crystal  symmetry  case  functional  calculated minimum direct energy gap [eV]
ordered K<sub>0.5</sub>Na<sub>1.5</sub>Se  P-4m2  -  r2SCAN+D4  2.584
ordered W<sub>0.5</sub>Mo<sub>0.5</sub>S<sub>1.5</sub>Se<sub>0.5</sub>  P3m1  +2.4% uniaxial strain along [0001]  MGGAC  1.089
ordered Sr<sub>0.5</sub>Ca<sub>0.5</sub>Br<sub>2</sub>  Cmmm  on the lattice of SrCaCl4  HSE06  5.743
AlTe (aluminum telluride)  R3m  at 6 GPa  HSE06+D3(BJ)  2.725